DFT (r2SCAN) predicts that the triclinic Au5Pd4Sc (001) surface (P-1) (slab thickness = 18.2 Å) has a density of states within about 0.2 eV of the Fermi energy of 0.316 states/eV per atom.
r2SCAN+D3(BJ) gives the cubic Pt12W (001) surface (Im-3) (slab thickness = 7.4 Å) a vacuum work function of 5.6 eV.